Calculated properties

1. IrPtAl2 (Fm-3m): optB88-vdW calculated energy gap 0.00 eV